In3PAs2 in P-3m1
functional: MS-B86bl
remark: doubtful: it includes the strain energy of another functional's geometry
formation energy: -0.01 eV per atom

InGa2Te3, V_Te⁰ (site 6 of 6) in a sheet, 36 atoms/cell
functional: HSE03
calculated widest gap near the Fermi level: 1.334 eV
calculated gap between filled and empty levels: 1.334 eV

(11-20)-oriented Li2BaSrSb2 surface in No. 164, film 12.1 angstroms in thickness
functional: r²SCAN+D3(BJ)-ATM
calculated smallest direct gap: 1.315 eV

Ti2In2P in No. 166
functional: GGA-PBEsol
density of states within about 0.4 eV of the Fermi level: 0.674 states/eV per atom

trirutile nickel tantalate, Ag_Ni, substitution level 1/4
functional: r²SCAN
remark: doubtful: the moment doesn't fit the electron count, so bands are partly filled on this k-mesh
net spin moment of the cell: 6.333 μB
largest spin moment on one atom: 1.698 μB

Pb2ZnO2Cl2 in C2/m
functional: r²SCAN+rVV10
mean spacing of the layers: 6.355 Å

(001)-oriented Au2Al surface in No. 62, film 13.3 angstroms in thickness
functional: r²SCAN
work function: 4.83 eV

PbCd3Se4 in No. 6
functional: optB86b-vdW
remark: doubtful: it includes the strain energy of another functional's geometry
formation energy: -0.47 eV per atom

Hf3Cu in P4/mmm, (110) surface, 6.6 Å film
functional: MS-PBEl
density of states within about 0.2 eV of the Fermi level: 1.391 states/eV per atom

MoRuIrO6 in P3m1
functional: DFT-LDA
density of states within about 0.4 eV of the Fermi level: 0.401 states/eV per atom
spin polarisation near the Fermi level: -19.82 %
largest spin moment on one atom: 1.476 μB

Ti2Rh in Cmcm
functional: GGA-PBEsol
density of states within about 0.4 eV of the Fermi level: 0.929 states/eV per atom

TiCu6Al6 in No. 12, Al_Cu⁰ (site 2 of 2), 26 atoms/cell
functional: r²SCAN
mean outward shift of the defect site's first shell of neighbours: 0.048 Å
largest shift of a host atom: 0.120 Å

LaO2 in C2/m, (010) surface, 4.1 Å film
functional: PET-OMAD-S+D3(BJ) (machine-learned potential)
surface energy: 0.84 J/m²

elpasolite Rb2NaAlF6 in No. 225
functional: DD-PBE0
calculated widest gap near the Fermi level: 12.93 eV
calculated gap between filled and empty levels: 12.93 eV

TiSi2C3 in No. 156, Ga_Ti, substitution level 1/9
functional: HSE
remark: doubtful: it includes the strain energy of another functional's geometry
substitution energy: 2.78 eV

Hf3MoC2Si2 in No. 156, V_Si⁰ (next to 3 Hf and 3 Mo), pure-element reservoirs, 32-atom supercell
functional: r²SCAN
formation energy: 2.18 eV

(110)-oriented Sc2CrF8 surface in No. 12, film 5.1 angstroms in thickness
functional: GGA-PBEsol
electron affinity: 4.29 eV

RuCo8 in No. 139
functional: MACE-MPA-0 (machine-learned potential)
formation energy: 0.08 eV per atom

Ru3PtNi3Ge4 in No. 156, O_i⁰, 33 atoms/cell
functional: DFT-LDA
density of states within about 0.4 eV of the Fermi level: 0.678 states/eV per atom

TaMoCN in No. 164, B_C, substitution level 1/8
functional: MACE-MPA-0 (machine-learned potential)
substitution energy: 0.08 eV

CuHgF5 in C2/m, Al substituting for Hg, 1 in 4
functional: vdW-DF2
calculated widest gap near the Fermi level: 1.866 eV
calculated gap between filled and empty levels: 0.000 eV

BaSi2 (barium disilicide) in No. 191, Cs_Ba, substitution level 1/12
functional: HSE
remark: doubtful: it includes the strain energy of another functional's geometry
substitution energy: 2.01 eV

Nb3Ru4Ga in No. 166, Pd_Ru (next to 3 Ga, 5 Nb and 6 Ru), 25% Pd substitution
functional: M11-L
density of states within about 0.4 eV of the Fermi level: 0.637 states/eV per atom

M-type gadolinium tantalate, Pb_Ta, substitution level 1/4
functional: GGA-PBEsol
lattice constant a: 7.132 Å
lattice constant b: 11.04 Å
lattice constant c: 5.154 Å
mean distance from the doped site to its 4 nearest neighbours: 2.089 Å
change in volume per atom: 2.126 %

(010)-oriented Sr2CdSb2 surface in No. 36, film 8.8 angstroms in thickness
functional: HSE
calculated smallest direct gap: 1.120 eV

AuBi in P63/mmc
functional: r²SCAN+SOC
density of states within about 0.4 eV of the Fermi level: 0.397 states/eV per atom

(100)-oriented BaCu2Sb2 surface in No. 129, film 6.9 angstroms in thickness
functional: HSE
density of states within about 0.2 eV of the Fermi level: 0.355 states/eV per atom

ordered Zr0.5Ti0.5Au3 in No. 12
functional: GGA-PBEsol
density of states within about 0.4 eV of the Fermi level: 0.611 states/eV per atom

hexagonal pentaniobium trisilicide, Bi_Si, substitution level 1/12
functional: r²SCAN
remark: doubtful: the average over energy may be far from the value at the Fermi level itself, and can even change the other way
density of states within about 0.4 eV of the Fermi level: 0.555 states/eV per atom

Rb2TlBr3 in Immm, (001) surface, 21.5 Å film
functional: HSE
ionization energy: 5.45 eV

Ti4Zr2CoRh5 in No. 139
functional: MACE-MPA-0 (machine-learned potential)
transverse speed of sound in a polycrystal: 2.030 km/s
elastic Debye temperature: 273.2 K

beta-GaS in P63/mmc, Zn substituting for S, 1 in 16
functional: r²SCAN
remark: doubtful: it includes the strain energy of another functional's geometry
substitution energy: 3.88 eV